Computed values

compound & symmetry & functional & remark & Ga$_2$Se$_5$–Ga$_2$S$_5$ mixing energy (I4/m endmembers as reference) [meV/atom] \\
\hline
monoclinic Ga$_2$Se$_3$S$_2$ & Cm & PET-MAD-S 1.6 (machine-learned potential) & doubtful: the cell and its end members may not have kept one structure & -36.43 \\